Simulation summary

formula; symmetry; case; method; result
TeSe; P2; -; LDA; volume 27 Å³/atom
Na2Au3(100) slab; Immm; film 4.8 angstroms in thickness; PBE+D3(BJ); work function 4.5 eV
HfZrBr8; P2; -; PBE+D3(BJ); "lattice constant a 6.528 Å; lattice constant b 7.810 Å; lattice constant c 6.685 Å"
GeCo(110) slab; Pm-3m; film 4.1 angstroms in thickness; PBE; "mean distance to the nearest neighbour 2.495 Å; distance between the film's outermost nuclei 2.260 Å; shortest distance between two atoms 2.495 Å"